Q: What does BEEF-vdW give for Ta2IrGe2 in P4/mbm?
A: The formation energy per atom is -0.15 eV per atom.

Q: What does mBEEF give for rhombohedral RaMoF₆ in R3̄m?
A: The net magnetic moment μ is 0.25 μ_B/atom.